1. Ir<sub>3</sub>RuSi<sub>8</sub> [Cmmm]: DFT-PBEsol E<sub>f</sub> -0.50 eV/atom
2. PdLi<sub>2</sub>H<sub>4</sub> [I4/mmm], (101) surface plane, 14.7 Å film: DFT-PBE E<sub>vac</sub> − E<sub>VBM</sub> 5.45 eV
3. CdAs2 [I4122]: vdW-DF-cx calculated largest eigenvalue gap in the neighborhood of the Fermi level 0.309 eV, calculated occupied-unoccupied gap 0.309 eV [measured: band gap 1.0 eV (tetragonal)]
4. ZrGeO4, (001) film, about 10 Å thick, with Se for the outermost O: PBE0@PBE electron affinity (EA) 3.55 eV